Task: estimate the HSE06 hybrid DFT result for tetragonal SrAg4(100) (space group #139) (d_slab = 6.4 Å) (remark: doubtful).
Answer: density of states within about 0.2 eV of the Fermi level 0.311 states/eV per atom

Task: estimate the HSE06 hybrid DFT result for monoclinic Sr2Ga2Ge (space group #12).
Answer: density of states within about 0.2 eV of the Fermi level 0.247 states/eV per atom

Q: What does r²SCAN+D3(BJ)-ATM give for rhombohedral Au3In3Sb(11-20) (space group #148) (d_slab = 8.3 Å) (remark: doubtful)?
A: The density of states within about 0.2 eV of the Fermi level is 0.352 states/eV per atom.

Q: What does GGA-PBEsol give for the (100) surface of Rb3NiO2 (space group P42/mnm) (6.2 Å film)?
A: The density of states within about 0.2 eV of the Fermi level is 1.085 states/eV per atom and the largest spin moment on one atom is 0.823 μB.

Q: What does r2SCAN meta-GGA give for rhombohedral Ir2Ni3(10-11) (space group #166) (d_slab = 9.1 Å)?
A: The density of states within about 0.2 eV of the Fermi level is 1.088 states/eV per atom, the spin polarisation near the Fermi level is -38.80 % and the largest spin moment on one atom is 0.976 μB.

Task: estimate the GGA-PBEsol result for a film with its surfaces parallel to the (001) planes of Sc5Si2Te2 (approximately 11 Å thick, indexed in the ordered unit cell, with Y on the outermost Sc sites).
Answer: density of states within about 0.2 eV of the Fermi level 0.963 states/eV per atom

Q: What does GGA-PBEsol give for tetragonal TiNbGe(100) (space group #139) (d_slab = 11.2 Å)?
A: The density of states within about 0.2 eV of the Fermi level is 0.938 states/eV per atom.

Q: What does GGA-PBEsol give for the (010) surface of BaSbAs (space group P21/m) (10.7 Å film) (remark: doubtful)?
A: The density of states within about 0.2 eV of the Fermi level is 0.512 states/eV per atom.

Q: What does BEEF-vdW give for the (001) surface of MnCoPt2Ni2 (space group P2/m) (19.0 Å film)?
A: The density of states within about 0.2 eV of the Fermi level is 0.872 states/eV per atom, the spin polarisation near the Fermi level is -28.80 % and the largest spin moment on one atom is 3.540 μB.

Q: What does r2SCAN meta-GGA give for monoclinic Fe3Pt4Ni2(100) (space group #12) (d_slab = 11.8 Å)?
A: The density of states within about 0.2 eV of the Fermi level is 0.686 states/eV per atom and the spin polarisation near the Fermi level is -54.55 %.

Task: estimate the HSE06 hybrid DFT result for rhombohedral PtNi2Sn4(10-11) (space group #166) (d_slab = 10.7 Å).
Answer: density of states within about 0.2 eV of the Fermi level 0.392 states/eV per atom

Q: What does HSEsol give for rhombohedral TiCoSi4(11-20) (space group #166) (d_slab = 5.4 Å)?
A: The density of states within about 0.2 eV of the Fermi level is 0.313 states/eV per atom.

Task: estimate the GGA-PBEsol result for tetragonal MnAlSi(001) (space group #129) (d_slab = 17.1 Å).
Answer: density of states within about 0.2 eV of the Fermi level 0.640 states/eV per atom, spin polarisation near the Fermi level -36.57 % and largest spin moment on one atom 1.630 μB

Q: What does HSE06 hybrid DFT give for hexagonal ScAuIn(10-10) (space group #189) (d_slab = 4.4 Å)?
A: The density of states within about 0.2 eV of the Fermi level is 0.685 states/eV per atom.

Q: What does r2SCAN meta-GGA give for orthorhombic MgYAl4(100) (space group #71) (d_slab = 11.2 Å)?
A: The density of states within about 0.2 eV of the Fermi level is 0.463 states/eV per atom.

Q: What does TASK give for trigonal Zn2InSb2 (space group #164)?
A: The density of states within about 0.2 eV of the Fermi level is 0.304 states/eV per atom.

Q: What does TM give for B2 ScPt (space group #221)?
A: The density of states within about 0.2 eV of the Fermi level is 0.578 states/eV per atom and the mean Fermi velocity is 7.728 10⁵ m/s.

Q: What does SG4 give for a film with its surfaces parallel to the (110) planes of MgHfZrAg (~9 Å thick)?
A: The density of states within about 0.2 eV of the Fermi level is 0.909 states/eV per atom.

Task: estimate the r²SCAN+SOC result for rhombohedral BaAu3Si(11-20) (space group #160) (d_slab = 16.9 Å) (remark: doubtful: the cells may differ in a second way, such as a distortion that only some of them made, so their differences needn't come from the stated change).
Answer: density of states within about 0.2 eV of the Fermi level 0.339 states/eV per atom

Task: estimate the GGA-PBEsol result for the (001) surface of Hf2PtAu (space group P21/m) (12.6 Å film).
Answer: density of states within about 0.2 eV of the Fermi level 0.699 states/eV per atom

Task: estimate the r2SCAN meta-GGA result for monoclinic Ti4C2O(001) (space group #12) (d_slab = 13.9 Å).
Answer: density of states within about 0.2 eV of the Fermi level 0.540 states/eV per atom

Task: estimate the r²SCAN+SOC result for the (100) surface of Mg3ZnGa4 (space group Immm) (6.0 Å film).
Answer: density of states within about 0.2 eV of the Fermi level 0.366 states/eV per atom

Task: estimate the r²SCAN+rVV10 result for rock-salt yttrium antimonide(001) (space group #225) (d_slab = 15.3 Å).
Answer: density of states within about 0.2 eV of the Fermi level 0.082 states/eV per atom

Q: What does HSE06 hybrid DFT give for the (010) surface of PtPdIn (space group C2/m) (6.2 Å film)?
A: The density of states within about 0.2 eV of the Fermi level is 0.365 states/eV per atom.

Q: What does HISS give for orthorhombic Sc2Cu2Sn (space group #65)?
A: The density of states within about 0.2 eV of the Fermi level is 0.510 states/eV per atom.

Q: What does DFT-LDA give for the (110) surface of WIr (space group P4/mmm) (5.8 Å film)?
A: The density of states within about 0.2 eV of the Fermi level is 1.027 states/eV per atom.

Task: estimate the HISS result for hexagonal Mg2Cu3P(10-10) (space group #194) (d_slab = 12.9 Å).
Answer: density of states within about 0.2 eV of the Fermi level 0.137 states/eV per atom

Q: What does OFR2 give for TiV3 (space group P4/nmm)?
A: The density of states within about 0.2 eV of the Fermi level is 1.739 states/eV per atom.

Q: What does DFT-LDA give for tetragonal UIrSi3(100) (space group #107) (d_slab = 4.1 Å)?
A: The density of states within about 0.2 eV of the Fermi level is 1.683 states/eV per atom, the spin polarisation near the Fermi level is 70.42 % and the largest spin moment on one atom is 1.658 μB.

Q: What does TM give for Pt2NiZn (space group I4/mmm)?
A: The density of states within about 0.2 eV of the Fermi level is 0.882 states/eV per atom, the mean Fermi velocity is 2.958 10⁵ m/s, the spin polarisation near the Fermi level is -64.23 % and the largest spin moment on one atom is 0.888 μB.

Task: estimate the HISS result for a (100) film of MgRuGa (about 10 Å thick (on the ordered crystal's own axes), with Zn for the outermost Ga).
Answer: density of states within about 0.2 eV of the Fermi level 0.339 states/eV per atom

Q: What does vdW-DF3-opt2 give for monoclinic LaYFe2CGe2(010) (space group #8) (d_slab = 4.0 Å)?
A: The density of states within about 0.2 eV of the Fermi level is 0.748 states/eV per atom.